Computed values

compound & symmetry & system & functional & ionization energy [eV] \\
\hline
TiPdSi$_2$ & Pmc2$_1$ & (010) surface plane, 4.8 Å thick layer & PBEsol & 4.75 \\
gallium nitride (GaN) & - & (10$\bar{1}$0) slab, about 11 Å thick, with indium in place of the outermost gallium & PBEsol & 4.89 \\
HfO2 & Pca21 & (100) surface, 7.8 Å film & LDA & 7.41 \\
monoclinic indium monoselenide & C2/m & free-standing 2D crystal, thickness of 2 layers & LDA & 5.60 \\